{"compound": "dissociation of C₆H₈O₇ into H⁺ and C₆H₇O₇⁻ in aqueous solution", "system": "ligand, in any protonation state: citrate", "method": "DLPNO-CCSD(T)/CBS//B3LYP-D4 plus ωB97M-V/SMD solvation with no outer waters and a literature proton hydration energy", "remark": "the same calculation in ωB97M-V/SMD missed its lab check; the method's mean absolute error on like measurements is 3.2 log units", "pK_a at 25 °C": 5.4}